| formula | symmetry | case | theory | remark | result |
|---|---|---|---|---|---|
| Li₂PtH₆ (lithium hexahydridoplatinate(IV)) | Fm3̄m, No. 225 | - | r2SCAN | - | bulk modulus 33 GPa |
| HfW7 | Im-3m | - | r2SCAN | - | bulk modulus 287 GPa |
| Na₂HfSi₂O₇ | P1̄, No. 2 | - | r2SCAN | - | bulk modulus 61 GPa |
| RbInTe₂ | I4/mcm, No. 140 | - | G0W0 with the Wannier-Mott model (from r2SCAN) | with the binding by the Wannier-Mott model | energy of the lowest direct exciton by G0W0 and the Bethe-Salpeter equation 2.53 eV |
| uzonite (tetraarsenic pentasulfide) | - | (101) slab | r2SCAN+rVV10 | - | surface energy 0.21 J/m² |
| TaSb₂ (tantalum diantimonide) | C2/m, No. 12 | - | r2SCAN | - | density 10.33 g/cm³; energy above competing phases -55 meV/atom; cohesive energy 4.53 eV/atom; states at Fermi level 0.11 per eV per atom |
| CuGaSeS | I2₁2₁2₁, No. 24 | (011) slab | r2SCAN | - | surface energy 0.50 J/m² |
| RuAs (ruthenium arsenide) | Pnma, No. 62 | - | r2SCAN | - | largest atomic moment 0.32 μB; magnetisation 0.00 T; size of the spin polarisation at Fermi level 0.00 %; lead of parallel spins over the best other order -13 meV per magnetic atom |
| cubic barium stannate | Pm3̄m, No. 221 | (210) slab | r2SCAN+rVV10 | - | surface energy 1.66 J/m² |
| Li₄CdO₃ | R3̄m, No. 166 | - | r2SCAN | - | shear modulus 61 GPa; Young's modulus 153 GPa |
| LiGe₃SbTe₅ | Cm, No. 8 | - | HSE06 | - | calculated least direct gap 0.94 eV; calculated band gap with spin-orbit coupling 0.63 eV |
| RaGe | Cmcm | - | the RPA on formation and cohesion (on r2SCAN's orbitals) | - | cohesive energy by the RPA 3.12 eV per atom; formation energy by the RPA -0.497 eV per atom |